Calculated properties

| crystal | space group | case | method | remark | result | measured |
|---|---|---|---|---|---|---|
| In2O | P63mc | - | MS-PBEl | - | volume 19.9 Å^3/atom | - |
| ScAgO2 | P63/mmc | -1% biaxial strain in the (0001) plane | PET-OMAD-S (machine-learned potential) | - | volume 13.3 Å^3/atom | - |
| ZrCoNiZn | F-43m | - | hybrid DFT (HSE06) | without LO-TO splitting | highest-frequency Γ mode without LO–TO splitting 233 cm⁻¹ | - |
| Mo2CuC | P63/mmc | on the lattice of Nb2CuC | r²SCAN+SOC | - | electronic DOS in a window of about ±0.2 eV centered on the Fermi energy 0.548 states/eV per atom | - |
| InCuHgSiS4 | I-4 | on the lattice of AgCuHgSiS4 | DFT (r2SCAN) | - | lowest zone-center optical phonon frequency (negative if imaginary) -53.51 cm⁻¹ | - |
| Nb4W | P-1 | - | optB88-vdW | - | electronic DOS in a window of about ±0.4 eV centered on the Fermi energy 1.156 states/eV per atom | - |
| FeNi3 | P4/mmm | in the unit cell of FePt3 | PBEsol+SOC | - | total magnetic moment per atom 0.14 μB per atom | unstrained Fe0.25Ni0.75 (Pm-3m): saturation moment per atom = 1.22 μB (single crystal, 300 K, atomically ordered, volume magnetization) |
| Ga2AlP2As | P3m1 | - | GFN1-xTB (tight binding) | - | isotropic shear modulus μ (Hill approximation) 33.71 GPa; VRH-averaged elastic modulus E 85.56 GPa; second-order elastic constant C11 112.9 GPa; second-order elastic constant C12 41.11 GPa; second-order elastic constant C13 32.00 GPa; second-order elastic constant C33 120.2 GPa | - |
| FeIr7 | Fm-3m | at 5 GPa | DFT (PBEsol) | not the ground state; without LO-TO splitting | highest-frequency Γ mode without LO–TO splitting 221 cm⁻¹ | - |
| chalcopyrite GeSb2Zn | - | biaxially strained by -3% in the (001) plane | DFT (r2SCAN) | - | strain along the (001) plane normal 2.732 % | - |
| CGe6Sn | P3m1 | +2.25% [0001] uniaxial strain | DFT (r2SCAN) | - | volume 21.8 Å^3/atom | - |
| CaCu2SiS4 | I-42m | - | DFT (LDA) | - | incompressibility 75 GPa | - |
| PtRuSc2 | P4/mmm | biaxially strained by +3% in the (100) plane | DFT (r2SCAN) | - | lowest zone-center optical phonon frequency (negative if imaginary) 114.7 cm⁻¹ | - |
| Ba4MgTe5 | I4/mmm | - | PET-OMat-S (machine-learned potential) | - | lowest zone-center optical phonon frequency (negative if imaginary) -129.9 cm⁻¹ | - |
| Gd3OSc | Pm-3m | at 1.5 GPa | PBEsol+SOC | not the ground state | calculated E_gap 0.00 eV | - |
| Pb3STe2 | C2/m | - | DFT (PBEsol) | - | calculated E_gap 0.45 eV | - |